Computed values

We ran PBEsol on Fe₅CoPd₃Pt in Pmm2 and found that its density of states N(E) averaged over approximately EF ± 0.4 eV is 0.866 states/eV per atom, its spin polarization around the Fermi energy is -48.56 %, its largest on-site spin moment is 2.969 μB and its excess enthalpy over a mechanical mixture of Pmmm Fe₅CoPt₄ and Pmmm Fe₅CoPd₄ is 0.681 meV atom⁻¹.
When the (100) facet of ScRhAu₂ in I4/mmm (7.8 Å film) is calculated with r2SCAN, the electron work function is 4.33 eV.
We ran MS0 on the (001) facet of Ti₃MoIr in Cmcm (4.4 Å film) (remark: doubtful: it includes the strain energy of another functional's geometry) and found that its surface energy γ is 2.37 J m-2.
When the (110) facet of RbUAuSe₃ in Cmcm (4.0 Å film) is calculated with LDA, the ionization energy is 3.83 eV.